Calculated properties

Calculations on interstitial Ag in Al2SbAs in P-4m2 (an ordered alloy) with r²SCAN+rVV10 with HSE06 band edges + a hydrogenic model with r²SCAN's band mass (remark: a lower state may be missing; spin-orbit coupling matters here, and is left out; less sure for a partly filled d or f shell) yield a transition level above valence band (+1/0) of 1.31 eV and a transition level below conduction band (+1/0) of 0.02 eV. With hybrid DFT (HSE06), we obtain for interstitial Cr in rhombohedral YOF in R-3m (remark: a lower state may be missing; less sure for a partly filled d or f shell; a charge may not be stable; the carriers may be the host's own; the host's gap may be too narrow; this method missed its lab check) a transition level above valence band (0/-1) of 6.25 eV, a transition level below conduction band (0/-1) of 0.39 eV, a transition level above valence band (-1/-2) of 6.29 eV and a transition level below conduction band (-1/-2) of 0.35 eV. Calculations on interstitial Zn in stibnite Sb2S3 in Pnma with hybrid DFT (HSE06) (remark: a lower state may be missing; this method missed its lab check) yield a transition level above valence band (+2/0) of 1.10 eV and a transition level below conduction band (+2/0) of 0.73 eV. With DFT (r2SCAN), we obtain for the complex formed by Hf-site Al and Hf-site Ta in ferroelectric orthorhombic HfO2 (most favourable atomic arrangement for each defect charge) (remark: not checked against measurements) a transition level above valence band (0/-1) of 4.27 eV, a pressure coefficient of the transition level's height above the valence band (0/-1) of 17 meV/GPa and a pressure coefficient of the transition level's depth below the conduction band (0/-1) of -6 meV/GPa. Calculations on Ge on Al's site in α-Al2O3 in R-3c (net spin 0 μB at charge -1 and 1 μB at charge -2) with DD-r²SCAN (remark: one charge is never the lowest (negative U)) yield a transition level above valence band (-1/-2) of 8.74 eV and a transition level below conduction band (-1/-2) of 1.41 eV. Calculations on Al-site Rh in luzonite Ga3AlAs4 in P-43m (chemically ordered alloy) with hybrid DFT (HSE06) (remark: less sure for a partly filled d or f shell; a lower state may be missing; a charge may not be stable) yield a transition level above valence band (+1/0) of 0.54 eV, a transition level below conduction band (+1/0) of 1.13 eV, a transition level above valence band (0/-1) of 0.72 eV and a transition level below conduction band (0/-1) of 0.96 eV. Calculations on the complex formed by Ga-site Cd and Ga-site Mg in zinc-blende GaP (most favourable atomic arrangement for each defect charge) with DFT (r2SCAN) (remark: the pair may not be bound; not checked against measurements) yield a transition level above valence band (-1/-2) of 0.38 eV, a pressure coefficient of the transition level's height above the valence band (-1/-2) of 3 meV/GPa and a pressure coefficient of the transition level's depth below the conduction band (-1/-2) of -22 meV/GPa. Calculations on Al-site C in GaAlSb2 in P-4m2 (chemically ordered alloy) with r²SCAN+rVV10 with HSE06 band edges (remark: spin-orbit coupling matters here, and is left out; this method missed its lab check) yield a transition level above valence band (+1/0) of 0.67 eV and a transition level below conduction band (+1/0) of 0.42 eV. Calculations on an extra Co atom in amorphous Si4O5N2 (mean over cells' lowest sites) with DD-PBE0 on r²SCAN geometries (remark: not checked against measurements; a learned potential made the glass; charge or spin leaves the guest in some cells; an electronic state is unsure; inside a band) yield a transition level above valence band (+3/+2) of -0.34 eV. With hybrid DFT (HSE06), we obtain for interstitial Ag in cubic Sc2O3 (remark: a lower state may be missing; less sure for a partly filled d or f shell; the host's gap may be too narrow; this method missed its lab check) a transition level above valence band (+3/+2) of 0.63 eV, a transition level below conduction band (+3/+2) of 5.08 eV, a transition level above valence band (+2/+1) of 1.01 eV and a transition level below conduction band (+2/+1) of 4.71 eV. Calculations on interstitial Au in α-GeTe in R3m with DD-RSH-CAM (remark: a lower state may be missing; spin-orbit coupling matters here, and is left out; less sure for a partly filled d or f shell; this method missed its lab check) yield a transition level above valence band (+1/-1) of 0.35 eV and a transition level below conduction band (+1/-1) of 0.19 eV. Calculations on interstitial Ag in Pb2ZrTiO6 in R3m with G₀W₀@r²SCAN + r²SCAN relaxation energies (remark: a lower state may be missing; less sure for a partly filled d or f shell; a charge may not be stable; the host's gap is unsure; not converged with the cell's size; not checked against measurements) yield a transition level above valence band (+3/+2) of 0.85 eV and a transition level above valence band (+2/+1) of 1.05 eV.